| crystal | space group | method | calculated minimum direct band gap [eV] |
|---|---|---|---|
| CsLiAmO<sub>3</sub> | No. 63 | hybrid DFT (HSE06) | 1.84 |